Au3PO4 [P-3m1] / rVV10 / energy of formation -0.8 eV/atom
trimanganese silicide (Mn3Si) [Pm-3n, No. 223] / r²SCAN (remark: doubtful: the run may have ended in a false, metastable or unconverged electronic or spin state) / net moment 1.3 μB/atom
As1 Ge1 Na1 [P3m1, No. 156] / sX-LDA / computed smallest direct gap 0.933 eV
kotulskite (palladium monotelluride) [P63/mmc, No. 194], +1% (0001) biaxial strain / TPSS / density of states within about 0.2 eV of the Fermi level 0.526 states/eV per atom / mean Fermi velocity 5.760 10⁵ m/s / energy relative to the unstrained cell 2.138 meV/atom / mean in-plane stress, positive in tension 1.639 GPa
stannite CZGS [I-42m, No. 121], +2.4% uniaxial deformation along [001], cell otherwise fixed / HSE06 / computed band gap 1.6 eV; vs experimental value: unstrained Cu2ZnGeS4 (stannite, I-42m): band gap = 2.25 eV (300 K, direct)
Ag1 Al6 Co4 Rh1 [I4/mmm, No. 139] / r²SCAN / volume 12 Å³/atom
Nb4TeS7 [P3m1] / r2SCAN+D3(BJ) / energy of formation -1.2 eV/atom
Co1 Pd1 Sc2 [P4/mmm, No. 123] / HISS (remark: doubtful; without LO-TO splitting) / top optical phonon 289 cm-1